First-principles data

compound & space group & system & theory & calculated band gap [eV] & observed \\
\hline
NaBrF & I4/mmm, No. 139 & on the lattice of NaClF & B1WC & 1.78 & - \\
ordered PbS$_{0.25}$Te$_{0.75}$ & P4/mmm, No. 123 & -1% uniaxial strain along [001] & HSE06 & 0.59 & - \\
ordered Y$_3$Sc$_{0.5}$In$_{0.5}$N$_4$ & P2/m, No. 10 & +1.6% uniaxial strain along [100] & GW (G0W0 from PBEsol) & 1.12 & - \\
SrLi$_2$O$_2$ & I4$_1$/amd, No. 141 & - & evGW@r2SCAN & 5.66 & - \\
LuTi2Ir2 & I4/mmm & - & HSE06 & 0.00 & - \\
Co$_6$LiZnGa$_4$ & I4/mmm, No. 139 & - & HSE06 & 0.00 & - \\
TiSnS$_2$Se$_2$ & Cm, No. 8 & -0.8% uniaxial strain along [010] & rev-vdW-DF2 & 0.00 & - \\
TiScBr$_6$ & R-3, No. 148 & - & PBEsol+DMFT & 0.55 & - \\
Ag$_3$VSSe$_3$ & R3m, No. 160 & - & HSE12s & 1.72 & - \\
Cs$_2$NiIClBr$_2$ & Pm, No. 6 & on the lattice of Cs2PtIClBr2 & r2SCAN & 0.90 & - \\
BaCrS$_2$ & P4/nmm, No. 129 & - & mBEEF & 0.00 & - \\
Zr$_4$SnS$_7$Se$_3$ & P3m1, No. 156 & - & r2SCAN+rVV10 & 0.75 & - \\
Ti2GeSiO8 & I-4 & - & WC & 2.55 & - \\
Sn$_2$TaSe$_4$Te$_2$ & P3m1, No. 156 & - & HSE06 & 0.00 & - \\
C$_{14}$H$_{14}$N$_4$O$_6$ & P-1, No. 2 & - & RS-DDH & 5.19 & - \\
ScSiNO$_2$ & Imma, No. 74 & on the lattice of LuSiNO2 & PBE0 & 3.46 & - \\
MnGa$_2$Al$_6$ & P-62m, No. 189 & P-62m order with 0% unlike pairs & SOGGA & 0.00 & - \\
ZrS$_2$ (zirconium disulphide) & P6$_3$mc, No. 186 & +1% biaxial strain in the (0001) plane, other dimensions held & DSH & 2.17 & unstrained ZrS2 (phase not stated): band gap 1.7 eV (bulk) \\
C$_3$H$_{12}$GaN & R3m, No. 160 & - & CAM-B3LYP & 9.90 & - \\
Pd$_6$Ga & R-3, No. 148 & - & HISS & 0.00 & - \\
NbNiSi$_3$ & Cmmm, No. 65 & +1.6% uniaxial strain along [001], other dimensions held & r2SCAN & 0.00 & - \\
GeH$_2$Br$_2$ (dibromogermane) & C2/c, No. 15 & - & HSE06+D3 & 5.42 & - \\
rhombohedral Ba$_2$BiSbO$_6$ & - & - & QSGW & 3.81 & - \\
MoRuSi & P-6m2, No. 187 & - & HSE06 & 0.00 & - \\